According to DFT (LDA), HfZrTiSiO$_8$ [No. 3] (+2% (100) biaxial strain, out-of-plane dimension fixed) (remark: doubtful) has a harmonic mean of the directional hole effective masses of 3.285 m_0.

According to DFT-PBEsol, CdZn$_4$S$_5$ [No. 160] (uniaxial strain ∥ [0001]: +2.25%, transverse dimensions constant) has a harmonic mean of the directional hole effective masses of 0.503 m_0, a strain energy per atom of 4.011 meV per atom and a uniaxial stress (tension positive) of 3.051 GPa.

According to PBE+D3, beta-Si$_3$N$_4$ (-1.5% [0001] uniaxial strain) has a harmonic mean of the directional hole effective masses of 1.017 m_0.

According to DFT-PBEsol, Cd$_3$ZnS$_3$Se [No. 44] has a harmonic mean of the directional hole effective masses of 0.290 m_0 and an E − E(R3m ordering) of 1.403 meV per atom.

At the DFT-PBE level, Li$_2$ScAsS$_4$ [No. 12] shows a harmonic mean of the directional hole effective masses of 0.757 m_0.

At the DFT-PBE level, KAg$_2$PS$_4$ [No. 121] (+3% (100) biaxial strain, out-of-plane dimension fixed) shows a harmonic mean of the directional hole effective masses of 0.644 m_0.

At the PBE+D3(BJ) level, Ga$_2$SeS [No. 156] shows a harmonic mean of the directional hole effective masses of 0.312 m_0.

According to DFT (LDA), Pb$_4$SSe$_2$Te [No. 160] (remark: doubtful) has a harmonic mean of the directional hole effective masses of 0.118 m_0.

At the PBE+D3(BJ) level, InCu7O4 [C2/m] shows a harmonic mean of the directional hole effective masses of 1.382 m_0.

According to DFT-PBE, GaAlP2 [R3m] (-3% uniaxial strain along [1-100]) has a harmonic mean of the directional hole effective masses of 0.267 m_0, a strain energy per atom of 7.732 meV per atom and a uniaxial stress (tension positive) of -3.873 GPa.

According to DFT-PBEsol, ThHf$_2$O$_6$ [No. 162] (remark: doubtful) has a harmonic mean of the directional hole effective masses of 1.863 m_0.

According to WC, cubic BaTiO3 [Pm-3m] (+2% uniaxial strain along [001]) (remark: doubtful) has a harmonic mean of the directional hole effective masses of 1.161 m_0.

According to GLLB-SC, WMo$_3$S$_2$Se$_6$ [No. 8] ((100) in-plane biaxial strain of -1.5%) has a harmonic mean of the directional hole effective masses of 1.136 m_0.

According to DFT-r2SCAN, Al4Se3S [P3m1] (-3% biaxial strain in the (0001) plane) has a harmonic mean of the directional hole effective masses of 0.505 m_0.

At the DFT-PBEsol level, a two-dimensional (2D) nanosheet of Sb$_2$Se$_3$ (biaxially strained in plane by +2%) shows a harmonic mean of the directional hole effective masses of 0.562 m_0.

According to GFN1-xTB (tight binding), wurtzite SiC has a harmonic mean of the directional hole effective masses of 1.056 m_0. Measurements on SiC (phase not stated) find a hole mass of 1 m_e.

According to r²SCAN+D3(BJ), InI [No. 63] (-0.8% [010] uniaxial strain) has a harmonic mean of the directional hole effective masses of 0.268 m_0.

According to mBJ, BaPbSn2O6 [P4/mmm] (remark: doubtful) has a harmonic mean of the directional hole effective masses of 1.545 m_0.

According to DFT-PBE, BeCd$_2$Se$_2$Te [No. 156] has a harmonic mean of the directional hole effective masses of 0.232 m_0, a Hill-averaged shear modulus G$_H$ of 19.22 GPa, a modulus of elasticity (Hill average) of 50.82 GPa, an elastic modulus C$_{11}$ of 73.20 GPa and an elastic modulus C$_{12}$ of 31.92 GPa.

According to DFT-r2SCAN, cubic GeTiO$_3$ (remark: doubtful) has a harmonic mean of the directional hole effective masses of 1.448 m_0.

At the vdW-DF2 level, Zr3Si3N8 [P-6] (remark: doubtful) shows a harmonic mean of the directional hole effective masses of 3.295 m_0.

At the SCAN level, LaYLu$_2$O$_6$ [No. 6] shows a harmonic mean of the directional hole effective masses of 1.157 m_0.

At the GLLB-SC level, ZrGeO4 [P-4m2] (at 6 GPa) (remark: doubtful) shows a harmonic mean of the directional hole effective masses of 2.093 m_0.

At the DFT-PBEsol level, Gd3La3Ga2O10 [Fmm2] shows a harmonic mean of the directional hole effective masses of 1.029 m_0 and a max. atomic spin moment m$_s$ of 6.756 μB.

At the r²SCAN+rVV10 level, In$_2$SeS [No. 156] (under 4.5 GPa) shows a harmonic mean of the directional hole effective masses of 0.263 m_0.

According to PBE+D3, SrBiSbO$_6$ [No. 149] (under 15 GPa) (remark: doubtful) has a harmonic mean of the directional hole effective masses of 2.680 m_0.

According to DFT-PBEsol, LiPSe$_2$ [No. 9] ((100) in-plane biaxial strain of +2.4%) has a harmonic mean of the directional hole effective masses of 0.427 m_0, a strain energy per atom of 5.094 meV per atom and a mean in-plane normal stress in the tension-positive convention of 1.538 GPa.

According to DFT-r2SCAN, B5P3As2 [R3m] has a harmonic mean of the directional hole effective masses of 0.263 m_0.

At the DFT-PBE level, InGa$_3$N$_4$ [No. 6] shows a harmonic mean of the directional hole effective masses of 0.298 m_0.

At the DFT-PBE level, matlockite (PbFCl) [P4/nmm] shows a harmonic mean of the directional hole effective masses of 1.575 m_0.

At the DFT-r2SCAN level, CaAu$_2$O$_4$ [No. 88] (remark: doubtful) shows a harmonic mean of the directional hole effective masses of 3.493 m_0.

According to DFT (LDA), LaYO$_3$ [No. 156] (remark: doubtful) has a harmonic mean of the directional hole effective masses of 1.132 m_0.